DFT results

- ScFe3B2 (space group P6/mmm): r²SCAN energy of formation -0.29 eV/atom
- Co$_5$Ru (space group Amm2): r²SCAN mean Bader charge (Co) 0.05 e, mean Bader charge (Ru) -0.27 e
- EuZr(BO$_3$)$_2$ (space group R-3): r²SCAN mean Bader basin volume (Eu) 18.6 Å³, mean Bader basin volume (Zr) 10.1 Å³, mean Bader basin volume (B) 1.6 Å³, mean Bader basin volume (O) 15.0 Å³
- ScThI$_6$ (space group P-31m): HSE computed band gap 1.44 eV